GaBAs₂ (#122)
functional: HSE06 with spin-orbit coupling
offset of the lowest direct bandgap above the fundamental bandgap (HSE06 hybrid functional with spin–orbit interaction): 0.14 eV
spin–orbit lowering of the HSE06 gap Eg: 0.11 eV